Calculated properties

HfZrO₄ (HZO) [Pc], C–Si complex (C_{O}–Si_{Hf}), polar orthorhombic phase, Hf and Zr in alternate (001) planes, charge -2, on the O site with 2 Hf at 2.13 to 2.25 Å and 2 Zr at 2.13 to 2.26 Å, atom: Si with 3 O at 1.68 to 1.71 Å and 1 C at 1.82 Å, part of the defect by HSE06 ΔSCF on r²SCAN geometries (remark: such values missed their lab check; the frozen core may make Si's shifts 10 to 20% too large) -> Si 2p core-level shift with respect to Si_Hf in the 0 charge state -1.73 eV
InMe3 adsorbed on fluorinated bixbyite Y2O3(111), with 3.1 bridging F per nm², non-dissociative adsorption, θ = 0.52 nm⁻² by r²SCAN+rVV10 -> closest bonding distance of adsorbate C to surface Y 2.78 Å, closest bonding distance of adsorbate In to surface O 2.21 Å, largest change in indium-carbon bond length on adsorption 0.092 Å, largest change in carbon-hydrogen bond length on adsorption 0.010 Å
InGaZnO₄ (IGZO) [P2/m], substitutional Se impurity at the O site (Se_{O}), ordered cations, at the O site with nearest neighbours 2 Ga + 2 Zn (d_avg = 2.03 Å), spin moment 0 μB in the +2 charge state and 1 μB in the +1 charge state by HISS (remark: one charge is never the lowest (negative U); this method missed its lab check) -> (+/2+) charge transition level above the VBM 1.93 eV, (+/2+) charge transition level below the CBM 2.11 eV
SiC (silicon carbide) [P6₃mc], silicon vacancy in the silicon core of the 90° basal Shockley partial dislocation, 4H polytype, Burgers vector 1/3⟨1-100⟩, line along ⟨11-20⟩, glide plane (0001), core structure: glide set, with the single-period reconstruction, one defect per 12.3 Å of line by HSE06 on r²SCAN geometries (remark: the same calculation in r2SCAN missed its lab check in Si; may include the metastable core's own relaxation; a neighbour fills the vacancy at the core or in the bulk) -> binding energy to the dislocation (positive = attractive) at a Fermi level 0.76 eV above the VBM 3.63 eV, binding energy to the dislocation (positive = attractive) at a Fermi level 2.61 eV above the VBM 3.84 eV